Simulation summary

1. AlAs (F-43m) with Se on 1.56% of the As sites (3.4×10²⁰ cm⁻³), periodic array of neutral dopants, at the undoped r2SCAN lattice, no spin-orbit coupling: TASK on r²SCAN geometries (remark: the same calculation in HSE06 missed its lab check) computed energy gap change of the dopant-free host with an equal number of excess electrons in a homogeneous neutralizing background -0.028 eV, m*_e,opt of the undoped host at matched carrier density with jellium compensation 0.358 mₑ, bare free-carrier plasmon energy of the impurity-free host with the same number of added electrons in jellium 1.15 eV
2. AlP (F-43m) at 6.25% Mg occupancy of the Al site (1.5×10²¹ Mg atoms per cm³), periodically doped with neutral impurities, r2SCAN cell parameters from before doping, excluding SOC: r²SCAN (remark: the same calculation in HSE06 missed its lab check) computed carrier-induced bandgap shift at matched hole density (undoped host, uniform neutralising background) 0.053 eV, optical effective mass m*_opt of the dopant-free host with as many holes and a uniform neutralizing background 0.672 mₑ, unscreened Drude plasma frequency of the pure host with equivalent jellium-compensated hole doping 1.77 eV
3. AlP (F-43m) at 6.25% Se occupancy of the P site (1.5×10²¹ Se atoms per cm³), periodically doped with neutral impurities, r2SCAN cell parameters from before doping, excluding SOC: r²SCAN (remark: the same calculation in HSE06 missed its lab check) computed energy gap change of the dopant-free host with an equal number of excess electrons in a homogeneous neutralizing background -0.021 eV, m*_e,opt of the undoped host at matched carrier density with jellium compensation 0.455 mₑ, bare free-carrier plasmon energy of the impurity-free host with the same number of added electrons in jellium 2.15 eV
4. hexagonal 2H-MoTe2 (P63/mmc) with Mo sites 4.17% occupied by Nb (5.4×10²⁰ dopants/cm³), bulk layered structure, periodically repeated neutral impurities, r2SCAN+rVV10 lattice of the pure host, spin-orbit coupling not included: HSE06 on r²SCAN+rVV10 geometries (remark: this method missed its lab check) computed carrier-induced bandgap shift at matched hole density (undoped host, uniform neutralising background) -0.024 eV
5. AlSb (F-43m) at 6.25% Cd occupancy of the Al site (1.1×10²¹ Cd atoms per cm³), neutral dopants in a periodic supercell, lattice constants fixed at the undoped r2SCAN+rVV10 values, without SOC: TASK on r²SCAN geometries (remark: the same calculation in HSE06 missed its lab check) computed carrier-induced bandgap shift at matched hole density (undoped host, uniform neutralising background) 0.039 eV, optical effective mass m*_opt of the dopant-free host with as many holes and a uniform neutralizing background 0.438 mₑ, unscreened Drude plasma frequency of the pure host with equivalent jellium-compensated hole doping 1.84 eV
6. Si-substituted GaAlAs2 (P-4m2, 12.5% of the Ga sublattice, dopant concentration 1.4×10²¹ cm⁻³), chemically ordered alloy, periodic neutral impurities, r2SCAN lattice of the undoped host, spin-orbit coupling neglected: LAK on r²SCAN geometries (remark: the same calculation in HSE06 missed its lab check) computed energy gap change of the dopant-free host with an equal number of excess electrons in a homogeneous neutralizing background -0.005 eV
7. Zn2SnO4 (P4122) with F on 6.25% of the O sites (3.1×10²¹ cm⁻³), periodic array of neutral dopants, site beside 3 Zn and 1 Sn, at the undoped r2SCAN lattice, site symmetry 1, no spin-orbit coupling: LAK on r²SCAN geometries (remark: the same calculation in HSE06 missed its lab check; another form is close in energy, and other methods may prefer it) computed energy gap change of the dopant-free host with an equal number of excess electrons in a homogeneous neutralizing background -0.020 eV, shift of the absorption edge to higher energy in the dopant-free host with the same number of extra electrons in jellium 1.897 eV, m*_e,opt of the undoped host at matched carrier density with jellium compensation 0.571 mₑ, bare free-carrier plasmon energy of the impurity-free host with the same number of added electrons in jellium 2.73 eV
8. C-doped InSb (F-43m, 4.5×10²⁰ cm⁻³, 3.12% of Sb sites substituted), neutral dopants in a periodic supercell, lattice constants fixed at the undoped r2SCAN+rVV10 values, without SOC: r²SCAN (remark: the same calculation in HSE06 missed its lab check) computed carrier-induced bandgap shift at matched hole density (undoped host, uniform neutralising background) 0.004 eV, increase in the absorption threshold energy on adding the same number of holes to the undoped host in jellium 0.407 eV, optical effective mass m*_opt of the dopant-free host with as many holes and a uniform neutralizing background 0.377 mₑ, unscreened Drude plasma frequency of the pure host with equivalent jellium-compensated hole doping 1.28 eV
9. BP (F-43m) at 3.12% Si occupancy of the P site (1.3×10²¹ Si atoms per cm³), periodically doped with neutral impurities, r2SCAN cell parameters from before doping, excluding SOC: TASK on r²SCAN geometries (remark: the same calculation in HSE06 missed its lab check) computed carrier-induced bandgap shift at matched hole density (undoped host, uniform neutralising background) 0.020 eV, optical effective mass m*_opt of the dopant-free host with as many holes and a uniform neutralizing background 0.374 mₑ, unscreened Drude plasma frequency of the pure host with equivalent jellium-compensated hole doping 2.22 eV
10. Y-doped ZnO (P63mc, 1.39% of Zn sites substituted, 5.9×10²⁰ cm⁻³), periodically doped with neutral impurities, r2SCAN cell parameters from before doping, excluding SOC: LAK on r²SCAN geometries (remark: the same calculation in HSE06 missed its lab check) computed energy gap change of the dopant-free host with an equal number of excess electrons in a homogeneous neutralizing background -0.004 eV, shift of the absorption edge to higher energy in the dopant-free host with the same number of extra electrons in jellium 0.920 eV, m*_e,opt of the undoped host at matched carrier density with jellium compensation 0.398 mₑ, bare free-carrier plasmon energy of the impurity-free host with the same number of added electrons in jellium 1.43 eV
11. ZnSe (F-43m) with P on 1.56% of the Se sites (3.4×10²⁰ cm⁻³), periodic array of neutral dopants, at the undoped r2SCAN lattice, no spin-orbit coupling: LAK on r²SCAN geometries (remark: the same calculation in HSE06 missed its lab check) computed carrier-induced bandgap shift at matched hole density (undoped host, uniform neutralising background) 0.006 eV, increase in the absorption threshold energy on adding the same number of holes to the undoped host in jellium 0.185 eV, optical effective mass m*_opt of the dopant-free host with as many holes and a uniform neutralizing background 0.704 mₑ, unscreened Drude plasma frequency of the pure host with equivalent jellium-compensated hole doping 0.820 eV
12. GaSb (F-43m) with Hg on 3.12% of the Ga sites (5.5×10²⁰ cm⁻³), periodic array of neutral dopants, at the undoped r2SCAN+rVV10 lattice, no spin-orbit coupling: r²SCAN (remark: the same calculation in HSE06 missed its lab check) computed carrier-induced bandgap shift at matched hole density (undoped host, uniform neutralising background) 0.001 eV, increase in the absorption threshold energy on adding the same number of holes to the undoped host in jellium 0.487 eV, optical effective mass m*_opt of the dopant-free host with as many holes and a uniform neutralizing background 0.321 mₑ, unscreened Drude plasma frequency of the pure host with equivalent jellium-compensated hole doping 1.54 eV
13. As-doped CdTe (F-43m, 4.5×10²⁰ cm⁻³, 3.12% of Te sites substituted), neutral dopants in a periodic supercell, lattice constants fixed at the undoped r2SCAN+rVV10 values, without SOC: r²SCAN (remark: the same calculation in HSE06 missed its lab check) computed carrier-induced bandgap shift at matched hole density (undoped host, uniform neutralising background) 0.014 eV, increase in the absorption threshold energy on adding the same number of holes to the undoped host in jellium 0.261 eV, optical effective mass m*_opt of the dopant-free host with as many holes and a uniform neutralizing background 0.617 mₑ, unscreened Drude plasma frequency of the pure host with equivalent jellium-compensated hole doping 1.00 eV
14. BAs (F-43m) with C on 1.56% of the As sites (5.7×10²⁰ cm⁻³), periodic array of neutral dopants, at the undoped r2SCAN lattice, no spin-orbit coupling: TASK on r²SCAN geometries (remark: the same calculation in HSE06 missed its lab check) computed carrier-induced bandgap shift at matched hole density (undoped host, uniform neutralising background) 0.010 eV, optical effective mass m*_opt of the dopant-free host with as many holes and a uniform neutralizing background 0.292 mₑ, unscreened Drude plasma frequency of the pure host with equivalent jellium-compensated hole doping 1.64 eV
15. InAlP2 (P-4m2) with Se on 6.25% of the P sites (1.4×10²¹ cm⁻³), ordered alloy, periodic array of neutral dopants, at the undoped r2SCAN lattice, no spin-orbit coupling: TASK on r²SCAN geometries (remark: the same calculation in HSE06 missed its lab check; the band edge that is followed isn't the host's outermost in this method) computed energy gap change of the dopant-free host with an equal number of excess electrons in a homogeneous neutralizing background -0.070 eV
16. Ga_Zn-doped MgZnO2 (Pmc21) at 6.25% site fraction, 1.3×10²¹ Ga/cm³, chemically ordered alloy, periodic neutral impurities, r2SCAN lattice of the undoped host, spin-orbit coupling neglected: r²SCAN (remark: the same calculation in HSE06 missed its lab check) computed energy gap change of the dopant-free host with an equal number of excess electrons in a homogeneous neutralizing background -0.030 eV, shift of the absorption edge to higher energy in the dopant-free host with the same number of extra electrons in jellium 1.085 eV, m*_e,opt of the undoped host at matched carrier density with jellium compensation 0.505 mₑ, bare free-carrier plasmon energy of the impurity-free host with the same number of added electrons in jellium 1.90 eV
17. GaSb (F-43m) with Ge on 6.25% of the Ga sites (1.1×10²¹ cm⁻³), periodic array of neutral dopants, at the undoped r2SCAN+rVV10 lattice, no spin-orbit coupling: HSE06 on r²SCAN geometries (remark: this method missed its lab check) computed energy gap change of the dopant-free host with an equal number of excess electrons in a homogeneous neutralizing background -0.010 eV
18. Sn-doped InGaZnO4 (R3m, 4% of Zn sites, 4.9×10²⁰ cm⁻³), crystalline, Ga and Zn in distinct layers, ordered neutral dopants, lattice constants fixed at pristine r2SCAN values, SOC neglected: r²SCAN (remark: the same calculation in HSE06 missed its lab check) computed energy gap change of the dopant-free host with an equal number of excess electrons in a homogeneous neutralizing background -0.002 eV, shift of the absorption edge to higher energy in the dopant-free host with the same number of extra electrons in jellium 1.145 eV, m*_e,opt of the undoped host at matched carrier density with jellium compensation 0.413 mₑ, bare free-carrier plasmon energy of the impurity-free host with the same number of added electrons in jellium 1.81 eV
19. In-site-doped In2O3 (Ia-3) with [Hf]/([Hf] + [In]) = 1.56% (4.8×10²⁰ cm⁻³), ordered array of neutral impurities, 6 nearest-neighbor O, pure host's r2SCAN lattice, local symmetry 2, spin-orbit coupling neglected: TASK on r²SCAN geometries (remark: the same calculation in HSE06 missed its lab check; another form is close in energy, and other methods may prefer it) computed energy gap change of the dopant-free host with an equal number of excess electrons in a homogeneous neutralizing background -0.025 eV, shift of the absorption edge to higher energy in the dopant-free host with the same number of extra electrons in jellium 0.746 eV, m*_e,opt of the undoped host at matched carrier density with jellium compensation 0.344 mₑ, bare free-carrier plasmon energy of the impurity-free host with the same number of added electrons in jellium 1.38 eV
20. Hg-doped InAs (F-43m, 5.6×10²⁰ cm⁻³, 3.12% of In sites substituted), neutral dopants in a periodic supercell, lattice constants fixed at the undoped r2SCAN+rVV10 values, without SOC: TASK on r²SCAN geometries (remark: the same calculation in HSE06 missed its lab check) computed carrier-induced bandgap shift at matched hole density (undoped host, uniform neutralising background) 0.012 eV, increase in the absorption threshold energy on adding the same number of holes to the undoped host in jellium 0.376 eV, optical effective mass m*_opt of the dopant-free host with as many holes and a uniform neutralizing background 0.462 mₑ, unscreened Drude plasma frequency of the pure host with equivalent jellium-compensated hole doping 1.29 eV
21. Na-doped ZnSe (F-43m, 3.4×10²⁰ cm⁻³, 1.56% of Zn sites substituted), periodically doped with neutral impurities, r2SCAN cell parameters from before doping, excluding SOC: TASK on r²SCAN geometries (remark: the same calculation in HSE06 missed its lab check) computed carrier-induced bandgap shift at matched hole density (undoped host, uniform neutralising background) 0.012 eV, increase in the absorption threshold energy on adding the same number of holes to the undoped host in jellium 0.184 eV, optical effective mass m*_opt of the dopant-free host with as many holes and a uniform neutralizing background 0.682 mₑ, unscreened Drude plasma frequency of the pure host with equivalent jellium-compensated hole doping 0.833 eV
22. InP (F-43m) at 6.25% Ca occupancy of the In site (1.2×10²¹ Ca atoms per cm³), neutral dopants in a periodic supercell, lattice constants fixed at the undoped r2SCAN+rVV10 values, without SOC: HSE06 on r²SCAN geometries (remark: this method missed its lab check) computed carrier-induced bandgap shift at matched hole density (undoped host, uniform neutralising background) -0.009 eV, increase in the absorption threshold energy on adding the same number of holes to the undoped host in jellium 0.531 eV, optical effective mass m*_opt of the dopant-free host with as many holes and a uniform neutralizing background 0.523 mₑ, unscreened Drude plasma frequency of the pure host with equivalent jellium-compensated hole doping 1.80 eV
23. AlP (F-43m) with S on 6.25% of the P sites (1.5×10²¹ cm⁻³), periodic array of neutral dopants, at the undoped r2SCAN lattice, no spin-orbit coupling: TASK on r²SCAN geometries (remark: the same calculation in HSE06 missed its lab check) computed energy gap change of the dopant-free host with an equal number of excess electrons in a homogeneous neutralizing background -0.093 eV, m*_e,opt of the undoped host at matched carrier density with jellium compensation 0.427 mₑ, bare free-carrier plasmon energy of the impurity-free host with the same number of added electrons in jellium 2.22 eV
24. P-doped ZnSe (F-43m, 6.9×10²⁰ cm⁻³, 3.12% of Se sites substituted), periodically doped with neutral impurities, r2SCAN cell parameters from before doping, excluding SOC: LAK on r²SCAN geometries (remark: the same calculation in HSE06 missed its lab check) computed carrier-induced bandgap shift at matched hole density (undoped host, uniform neutralising background) 0.013 eV, increase in the absorption threshold energy on adding the same number of holes to the undoped host in jellium 0.282 eV, optical effective mass m*_opt of the dopant-free host with as many holes and a uniform neutralizing background 0.721 mₑ, unscreened Drude plasma frequency of the pure host with equivalent jellium-compensated hole doping 1.15 eV